{"formula": "Bi(0001) on top of LiGaO₂(010)", "xc": "r2SCAN+rVV10", "remark": "this method failed a lab check: a work of adhesion's change between two substrates", "work of separation (WoS) [J/m²]": 0.42, "adhesion work (no more than twice the surface energy of the metal) [J/m²]": 0.42, "contact angle (CA) [°]": 70}
{"formula": "orthorhombic BaAu₂P₄(011) contacted by hexagonal TaB₂(101̄2)", "xc": "r2SCAN+rVV10 with HSE06 band edges", "remark": "this method failed a lab check: a barrier's change between two metals on one substrate", "electron injection barrier [eV]": 0.45, "hole injection barrier [eV]": 0.31}
{"formula": "MoSi₂N₄/HfNCl vdW heterojunction", "xc": "r2SCAN+rVV10 with HSE06 band edges", "remark": "this method failed a lab check: barrier for holes", "valence band discontinuity ΔEv (positive if higher in HfNCl) [eV]": -1.585}
{"formula": "ScZn/SiGe(100) Schottky contact", "xc": "DFT-r2SCAN", "γ_int [J/m²]": -0.41}
{"formula": "amorphous Y0.5Zr0.5O1.27N0.32 on 4H-SiC", "xc": "r2SCAN with hybrid band edges", "remark": "a learned potential made the glass", "hole injection barrier [eV]": 1.419}
{"formula": "MoNi4 on AlSb(001)", "xc": "DFT-r2SCAN", "γ_int [J/m²]": 0.38}
{"formula": "cubic ScPt(110)/orthorhombic Ag₂SiO₃(010) junction", "xc": "r2SCAN+rVV10", "remark": "this method failed a lab check: work of separation", "work of interfacial separation [J/m²]": 2.72}
{"formula": "MgB₂/ZnO(0001) Schottky contact", "xc": "DFT-r2SCAN", "γ_int [J/m²]": -2.50}
{"formula": "orthorhombic PtGe₂(010)/cubic ScS(100) junction", "xc": "r2SCAN+rVV10", "work of interfacial separation [J/m²]": 1.42, "shortest nearest-neighbor distance across the interface [Å]": 2.71, "contact potential difference Φ(PtGe₂) − Φ(ScS) [eV]": 2.03}
{"formula": "P42/mnm MoO2(001) on P213 RuSi(100)", "xc": "r2SCAN+rVV10", "remark": "this method failed a lab check: work of separation", "work of interfacial separation [J/m²]": 2.97}
{"formula": "Cr(110) on NaTaO3(120) (orthorhombic perovskite structure)", "xc": "r2SCAN+rVV10", "interfacial distance [Å]": 1.22}
{"formula": "tetragonal NbP(101)/monoclinic BaBiO₃(101̄) junction", "xc": "r2SCAN+rVV10", "remark": "this method failed a lab check: work of separation", "work of interfacial separation [J/m²]": 3.21}
{"formula": "GaN–InₓGa₁₋ₓN (x = 0.1875) heterointerface grown on GaN(101̄0)", "xc": "HSE06 with spin–orbit coupling", "conduction band discontinuity ΔEc (positive if higher in In₀.₁₈₇₅Ga₀.₈₁₂₅N) [eV]": -0.484, "computed band gap Eg of GaN [eV]": 3.222, "computed band gap Eg of In₀.₁₈₇₅Ga₀.₈₁₂₅N [eV]": 2.484}
{"formula": "Fd-3m YIr2(110) on F-43m AlSb(110)", "xc": "r2SCAN+rVV10", "shortest nearest-neighbor distance across the interface [Å]": 2.41, "interface dipole potential [eV]": 0.18}
{"formula": "crystalline Mo₃VN₄/ZrO₂ interface, interfacial oxygen 4.5 nm⁻²", "xc": "r2SCAN with HSE06 band edges", "remark": "a learned potential made the glass; doubtful", "hole injection barrier [eV]": 3.074}
{"formula": "crystalline WYN2 on amorphous HfO2 with 4.5 O/nm² between them", "xc": "r2SCAN with HSE06 band edges", "remark": "a learned potential made the glass; doubtful", "hole injection barrier [eV]": 4.078}